First-principles data

1. the reaction CH3CH(O)CH2N(CH2)CH2* → CH3CH(O)CH2NCH2* + CH2* on Ni-terminated δ-Ni2Si(100) (axes b < a < c): rev-vdW-DF2 N-C distance in the transition state (breaking bond) 2.06 Å, magnitude of the transition state's imaginary frequency (rigid slab) 397 cm-1, net Bader charge on the adsorbate in the transition state -1.18 e, zero-point correction to the forward barrier -0.13 eV
2. dissociation step *CH3N(C)CH2 → *CH3NC + *CH2 on the (111) facet of Ir: rev-vdW-DF2 (remark: the barrier may be too low, as DFT didn't follow the whole path) N-C distance in the transition state (breaking bond) 2.42 Å, magnitude of the transition state's imaginary frequency (rigid slab) 72 cm-1, net Bader charge on the adsorbate in the transition state -0.37 e, zero-point correction to the forward barrier -0.13 eV
3. CN loss from CNC(CH2)NC* to give CH2CNC* and CN* on Ru(0001) with a pre-existing adlayer of 3.9 CN per nm², supercell area of 1.02 nm²: rev-vdW-DF2 N-C distance in the transition state (breaking bond) 2.05 Å, magnitude of the transition state's imaginary frequency (rigid slab) 324 cm-1, net Bader charge on the adsorbate in the transition state -1.20 e, zero-point correction to the forward barrier -0.10 eV
4. CHC(CH)NCH* dissociation to CHCCH* + HCN* on CoSi2(111)-Si: rev-vdW-DF2 N-C distance in the transition state (breaking bond) 2.15 Å, magnitude of the transition state's imaginary frequency (rigid slab) 263 cm-1, net Bader charge on the adsorbate in the transition state -2.84 e, zero-point correction to the forward barrier -0.10 eV
5. dissociation step *CNC(CH3)NC → *CH3CNC + *CN on the (111) facet of Rh: rev-vdW-DF2 N-C distance in the transition state (breaking bond) 2.01 Å, magnitude of the transition state's imaginary frequency (rigid slab) 365 cm-1, net Bader charge on the adsorbate in the transition state -0.81 e, zero-point correction to the forward barrier -0.10 eV
6. CH3NC(CH3)NCH2* dissociation into CH3CNCH3* and CH2N* on the Al-terminated θ-CuAl2(001) surface: rev-vdW-DF2 N-C distance in the transition state (breaking bond) 1.90 Å, magnitude of the transition state's imaginary frequency (rigid slab) 203 cm-1, net Bader charge on the adsorbate in the transition state -2.86 e, zero-point correction to the forward barrier -0.10 eV